Calculated properties

Crystal & Symmetry & Case & Theory & Remark & Result \\
\hline
amorphous oxide with a metal composition of In:Ga:Zn = 1:2:1 & - & O atom (neighbours Ga at 1.84 Å (which has 5 O), Zn at 1.96 Å (4 O), In at 2.10 Å (5 O); 2.51 Å from the defect) at an O vacancy holding one H (charge -1; as H on metal; the missing O was bonded to 3 Ga; nearest metals In at 1.6 Å, Zn at 1.7 Å, In at 2.6 Å, Ga at 2.7 Å and Zn at 3.9 Å) & r²SCAN & such values missed their lab check; a learned potential made the glass; metals trap two of the electrons, and in HSE06 such forms are almost never as stable as charge +1; the sign means little, as η is near 1 & ¹⁷O quadrupole coupling C_Q (eQV_zz/h) 2.88 MHz; EFG tensor asymmetry 0.87 \\
(001)Si/Si$_{4}$O$_{5}$N$_{2}$ structure & - & Si atom (bonded to 4 Si at 2.36 to 2.47 Å; 1.9 Å from the defect's centre; 5.9 Å into the Si from the interface) at a Si vacancy (charge -1; spin moment 1 μB; 5.1 Å into the Si from the interface) in a stack & PBEsol ΔSCF on HSE06 geometries & atoms' shifts narrowly missed their lab check; one small model of the interface; atoms move off their sites; the defect has rebonded away from its first site; the frozen core made Si's shifts 12% too large in test molecules & Si 2p core-level shift in the initial-state approximation, with respect to the same atom in the absence of the defect 0.02 eV; final-state contribution to the Si 2p core-level shift relative to the same atom without the defect -0.17 eV \\
monoclinic HfO$_{2}$ & - & $\mathrm{Rh_{Hf}}$, charge -1, atom: O with 3 Hf at 2.06 to 2.11 Å, 2.8 Å from the defect & r2SCAN ΔSCF & such values missed their lab check & O 1s binding energy shift with respect to the corresponding site in the pristine bulk -0.93 eV; O 1s binding energy minus its site-averaged value in the defect-free lattice -0.69 eV; initial-state contribution to the O 1s core-level shift relative to the same site in the perfect crystal -0.92 eV; screening contribution to the O 1s binding-energy shift with respect to the corresponding site in the pristine crystal -0.01 eV \\
an isolated pair of neutral S and Ag atoms & - & lowest electronic state found, relative to the separate atoms & scalar-relativistic LDA & not checked against measurements & potential energy of interaction with the atoms 0.6 Å apart 786.8 eV; potential energy of interaction with the atoms 0.7 Å apart 477.9 eV; potential energy of interaction with the atoms 0.8 Å apart 285.8 eV; potential energy of interaction with the atoms 0.9 Å apart 170.4 eV; potential energy of interaction with the atoms 1 Å apart 103.5 eV; potential energy of interaction with the atoms 1.1 Å apart 63.81 eV \\
tetragonal ZrO$_{2}$ & - & $\mathrm{Mo_{Zr}}$, atoms exchanged with reservoirs of the pure elements & r2SCAN with HSE06 band edges & not checked against measurements & E$_{form}$ (E$_{F}$ at midgap) 5.33 eV; stable charge state q at midgap E$_{F}$ 2 e \\
gas-phase reaction [Mg(SiMe3)2]2 → 2 Mg(SiMe3)2 & - & - & a collision-limit estimate on ωB97M-V//PBE0-D3(BJ) & not checked against measurements & common logarithm of an upper bound on the high-pressure-limit rate constant in s⁻¹ at 200 °C 11.5; common logarithm of an upper bound on the high-pressure-limit rate constant in s⁻¹ at 300 °C 12.9 \\
Al & Fm-3m, #225 & freestanding 0.42-nm-thick (110)-oriented thin film, number of atomic layers N = 3 & PBEsol on rescaled r2SCAN geometries & not checked against measurements & formation energy per atom relative to the parent bulk crystal at 0 K 0.537 eV atom⁻¹; excess energy per unit nominal surface area at 0 K 1.13 J/m² \\
bare Cu(100) substrate & - & ordered monolayer of the phosphonic acid C2H7O3P (R-PO(OH)2 → RPO3H* + ½ H2, R = ethyl), packing density 3.94 molecules/nm², 1 per supercell & BEEF-vdW on rev-vdW-DF2 geometries & not checked against measurements & monolayer formation energy per molecule from the uncoated substrate and the vapor (negative values favorable) -1.32 eV; bare-substrate work function 4.73 eV \\
an isolated pair of neutral Rb and La atoms & - & lowest electronic state found, relative to the separate atoms & scalar-relativistic r2SCAN & not checked against measurements; r2SCAN's free La atom has a configuration that isn't the lowest in CCSD(T) & potential energy of interaction with the atoms 1.8 Å apart 16.46 eV; potential energy of interaction with the atoms 2 Å apart 8.498 eV; potential energy of interaction with the atoms 2.2 Å apart 4.197 eV; potential energy of interaction with the atoms 2.4 Å apart 1.954 eV; potential energy of interaction with the atoms 2.6 Å apart 0.810 eV; potential energy of interaction with the atoms 2.8 Å apart 0.208 eV \\
Pb$_{2}$ZrTiO$_{6}$ & R3m, #160 & $\mathrm{Mo_{Pb}}$, substitutional site 3a, coordination number 9 with O ligands, mean bond length at the site 2.77 Å & r²SCAN & - & QTAIM charge of the Mo atom with the defect in the +4 charge state 2.78 e; QTAIM charge of the Mo atom with the defect in the +3 charge state 2.45 e; QTAIM charge of the Mo atom with the defect in the +2 charge state 2.20 e; QTAIM charge of the Mo atom with the defect in the +1 charge state 1.84 e; QTAIM charge of the Mo atom with the defect in the -1 charge state 1.16 e; QTAIM charge of the Mo atom with the defect in the -2 charge state 0.94 e \\
c-Si & - & $\mathrm{Cd_{Si}}$, charge 0, spin 1, about C3v symmetry, nucleus: Si with 3 Si at 2.31 to 2.34 Å and 1 Cd at 2.57 Å, with the most spin, mean of 3 alike & HSE06 & the ground state is unsure; the isotropic part lacks core polarization & ²⁹Si Fermi contact term -37.8 MHz; b(²⁹Si) (A∥ = a + 2b) -17.6 MHz \\
ZnInGaO$_{4}$ & R3m, #160 & $\mathrm{Rh_{Ga}}$ & r2SCAN with HSE06 band edges & - & E$_{ZPL}$ (electron capture, initial charge +1) 1.57 eV; E$_{rel}$ (e⁻ capture at q = +1) 0.61 eV; mean phonon energy ħω for electron capture at q = +1 68 meV; lower-bound estimate of the Huang–Rhys parameter S for electron trapping in charge state +1 9.0; classical NMP barrier (e⁻ capture, initial charge state +1) 0.37 eV; FWHM at 300 K of the luminescence from electron capture by a centre of charge +1 0.52 eV \\